Computed values

Nb diffusion along the Σ7 (321)[-111] symmetric tilt grain boundary in bcc Mo was studied in RPBE (remark: the same calculation in r2SCAN missed its lab check), where its migration energy of the Nb–vacancy pair on Mo sites along [1̄11] equals 1.73 eV, its migration energy of the Nb–vacancy pair on Mo sites along [14̄5] equals 2.05 eV and its Nb interstitial(cy) migration barrier along [1̄11] equals 1.38 eV.